First-principles data

SnBe3Ru8Cr4 (Pm-3m, cubic) by PBEsol -> calculated E_g 0.00 eV
ordered Ta0.25Nb0.75W (Pmmm, orthorhombic), Mo-for-W substitution (Mo_W) (next to 8 Nb), 6.25% Mo doping by rMS-RPBEl -> DOS near E_F (about ±0.4 eV) 0.754 states/eV per atom
MoNbS3Se (Pm, monoclinic), freestanding sheet, 1L by HSE03 (remark: doubtful) -> work function Φ 6.02 eV
ZnCoRhTi (F-43m, cubic), (110) surface, film thickness 6.2 Å by r²SCAN -> specific surface energy 2.31 J/m²
SrSnO3 (strontium tin oxide) (P2_1/m, monoclinic), P-for-O substitution (P_O) (site 2 of 3), 1 of 18 replaced by MS-B86bl -> total spin moment per cell 1 μB, highest spin moment of any atom 0.317 μB
PbAl2O4 (Ama2) by r²SCAN -> VRH shear modulus G 41.48 GPa, VRH-averaged elastic modulus E 105.2 GPa, ν_H 0.268, aggregate compressional wave velocity V_P 4.910 km s⁻¹, transverse sound velocity v_t of the polycrystalline aggregate 2.765 km s⁻¹, Debye characteristic temperature from elastic data 378.1 K
Y8Zn2In (C2/m) by PET-MAD-S 1.6 (machine-learned potential) -> compression modulus 48 GPa
ordered Sn0.25Si0.25Ge0.5 (P-3m1, trigonal) by HSE06 -> DOS near E_F (about ±0.2 eV) 0.016 states/eV per atom
Ni2CoV3Si3 (P3m1, trigonal), Ga-for-Si substitution (Ga_Si) (site 2 of 3), 1 of 12 replaced by r²SCAN (remark: doubtful: the cells may be in different spin or electronic states, so their differences needn't come from the stated change) -> substitution energy E_sub -0.22 eV
Y2SiSe (R-3m) by PET-OMat-S (machine-learned potential) -> formation enthalpy -1.33 eV/atom
Ag3AsO4 (silver orthoarsenate) (R3c, rhombohedral) by HSE06 (remark: doubtful) -> formation enthalpy -0.71 eV/atom; vs experiment: Ag3AsO4 (cubic, P-43n): formation enthalpy -634 kJ/mol, or -0.821 eV/atom (298 K)
IrRhIn2 (Fm-3m) by r2SCAN+SOC -> DOS near E_F (about ±0.2 eV) 0.541 states/eV per atom, mean Fermi velocity ⟨v_F⟩ 4.001 10⁵ m/s
GaAg2Ba4 (R-3m, rhombohedral), Cd-for-Ag substitution (Cd_Ag), 1 of 8 replaced by LDA -> DOS near E_F (about ±0.4 eV) 0.775 states/eV per atom
Zr2N2O (I4/mmm, tetragonal) by HSE06 -> lattice parameter a 3.998 Å, unit-cell edge length c 11.02 Å, crystallographic density D_x 4.271 g/cc, mean nearest-neighbour distance 2.034 Å, shortest interatomic distance d_min 1.955 Å
V2Ta5C7 (R-3m, rhombohedral), P-for-C substitution (P_C) (site 4 of 4), 4.76% P doping by PBEsol -> DOS near E_F (about ±0.4 eV) 0.379 states/eV per atom
AgRhTi4 (P4/mmm, tetragonal), (110) surface, film thickness 6.4 Å by optB88-vdW -> work function Φ 3.62 eV